Computed values

Task: estimate the PBE+rVV10L result for L21 Co2FeAl (uniaxially strained by +1% along [001]).
Answer: calculated bandgap 0.00 eV